Computed values

RPBE//r2SCAN+rVV10 predicts that the etch step (*O)3SiCl + HF(g) + HF(g) → (*O)3SiF + HCl(g) + HF(g) (HF replacing Cl, with a second HF as the proton's relay) on α-cristobalite SiO2(101) with 4.9 Cl per nm² (1.63 nm² cell) (remark: r2SCAN+rVV10 missed its lab check on barriers) has an E_a (from the adsorbed state) of 1.18 eV, a TS energy relative to isolated reactants of 1.18 eV and an E_a,rev (from adsorbed products) of 1.70 eV.
r2SCAN+rVV10 gives the reaction NH3(g) → NH2* + H* (dissociative adsorption) at two neighbouring top atoms (bare C and bare C) on 4H-SiC(000-1) that is otherwise covered with H (0.98 nm² simulation cell) (remark: this method missed its lab check on barriers; a spin crossing wasn't calculated) an E_a from the adsorbed state of 0.04 eV, an E_TS relative to separated reactants of -0.94 eV and a ΔE‡_rev of 1.96 eV.